DFT results

PET-OMat-S (machine-learned potential) predicts that MnAl2Ge (Cmcm) has a lowest optical phonon at the zone centre (negative if imaginary) of 77.67 cm⁻¹. PET-OMat-S (machine-learned potential) predicts that WRu2Al6 (Fmmm) has a lowest optical phonon at the zone centre (negative if imaginary) of 81.63 cm⁻¹. PET-OMat-S (machine-learned potential) gives PrPtPdMg (No. 186) a lowest optical phonon at the zone centre (negative if imaginary) of 56.66 cm⁻¹. DFT (PBEsol) gives Fe2GaC (No. 194) (remark: not the ground state) a lowest optical phonon at the zone centre (negative if imaginary) of 70.27 cm⁻¹. SevenNet-0 (machine-learned potential) predicts that Ba4Ge3O10 (No. 139) has a lowest optical phonon at the zone centre (negative if imaginary) of 58.44 cm⁻¹. HSE06+D3(BJ) gives C28H20N2O4 (No. 15) (under 1.5 GPa pressure) a lowest optical phonon at the zone centre (negative if imaginary) of 38.82 cm⁻¹. PET-OMAD-S (machine-learned potential) predicts that Y3RhPd2Ga3 (P-62m) has a lowest optical phonon at the zone centre (negative if imaginary) of 100.5 cm⁻¹. DFT (PBEsol) predicts that SrCuBi (No. 187) has a lowest optical phonon at the zone centre (negative if imaginary) of 60.27 cm⁻¹. PET-OMAD-S (machine-learned potential) predicts that CuHg2ScSe4 (No. 8) has a lowest optical phonon at the zone centre (negative if imaginary) of 18.21 cm⁻¹. rVV10 gives C16H6S6 (No. 15) a lowest optical phonon at the zone centre (negative if imaginary) of 35.68 cm⁻¹. MACE-MPA-0 (machine-learned potential) gives Ca2PtNi3 (No. 166) a lowest optical phonon at the zone centre (negative if imaginary) of 102.0 cm⁻¹. PET-OMat-S (machine-learned potential) predicts that Mn2Fe3Pd2Ni3 (P4/mmm) has a lowest optical phonon at the zone centre (negative if imaginary) of 58.96 cm⁻¹.